* NbTa2C3 (space group C2/m), C2/m order: PET-OMat-S (machine-learned potential) shear sound speed (polycrystalline) 3.799 km/s, elastic-constant Debye temperature T_D 560.4 K
* phenacite-type Ge3N4, +2.25% uniaxial strain along [1-100], other dimensions held: DFT (PBEsol) (remark: doubtful) direction-averaged hole mass m_h (harmonic mean) 4.287 m0
* GaAlAsSb (space group R3m): MACE-MPA-0 (machine-learned potential) elastic stiffness coefficient c44 23.35 GPa
* GeSi2O6 (space group C222), +2% uniaxial strain along [001]: DFT (LDA) cell volume per atom 14 Å^3/atom
* Ni2HgGe (space group Fm-3m): MACE-MPA-0 (machine-learned potential) cell volume per atom 15 Å^3/atom
* ordered Ge0.25Si0.75O2 (space group C2), +0.5% biaxial strain in the (001) plane: MACE-MPA-0 (machine-learned potential) ΔE vs. the undeformed cell 0.137 meV/atom, mean in-plane stress σ_∥ (positive = tensile) 0.280 GPa
* Al2GaAs3 (space group P3m1), +2.4% biaxial strain in the (0001) plane: GFN1-xTB (tight binding) lowest Γ-point phonon frequency excluding acoustic modes (imaginary reported as negative) 45.52 cm⁻¹
* Mg2SSe (space group P4/mmm), +0.75% uniaxial strain along [110]: DFT (PBEsol) (remark: without LO-TO splitting) maximum zone-center phonon frequency (no LO-TO splitting) 268 cm⁻¹
* BiSbTe3 (space group R3m): hybrid DFT (HSE06) theoretical energy band gap 0.3 eV
* HfSiC2 (space group P6_3mc): DFT (PBEsol) Hill-averaged shear modulus G_H 57.10 GPa, Young's modulus (Voigt–Reuss–Hill average) 154.2 GPa, elastic stiffness coefficient c11 290.4 GPa, elastic stiffness coefficient c12 98.21 GPa, elastic stiffness coefficient c13 125.5 GPa
* ordered Sn0.25Ge0.25Si0.5O2 (space group Immm), +1.5% shear strain between [001] and [100]: hybrid DFT (HSE06) theoretical smallest direct gap 4.417 eV
* Sn2Sb2Te5 (space group R3m), -1% biaxial strain in the (0001) plane: DFT (LDA) cell volume per atom 31 Å^3/atom
* CuTi (space group P-6m2), -2.4% biaxial strain in the (0001) plane: DFT (PBEsol) cell length a 2.591 Å, c-axis lattice parameter 4.592 Å, mass per unit volume 6.928 g/cm3, average nearest-neighbor distance 2.591 Å, shortest center-to-vertex distance in the Cu coordination polyhedron 2.591 Å, longest center-to-vertex distance in the Cu coordination polyhedron 2.740 Å; vs experiment: unstrained CuTi (amorphous): density = 6.25 g/cm³
* Ni2NCl (space group P4_2): SevenNet-l3i5 (machine-learned potential) Hill-averaged shear modulus G_H 24.67 GPa, Young's modulus (Voigt–Reuss–Hill average) 68.62 GPa, elastic stiffness coefficient c11 183.6 GPa, elastic stiffness coefficient c12 66.89 GPa, elastic stiffness coefficient c13 82.62 GPa, elastic stiffness coefficient c33 123.8 GPa
* ordered Hf0.25Zr0.75Se2 (space group P-3m1), +0.5% biaxial strain in the (0001) plane: HSEsol theoretical smallest direct gap 0.782 eV
* Bi2O3 (space group Fdd2), +1% biaxial strain in the (010) plane: DFT (PBE) theoretical energy band gap 1.6 eV; vs experiment: Bi2O3 (phase not stated): band gap = 2.8 eV (n-type electrode)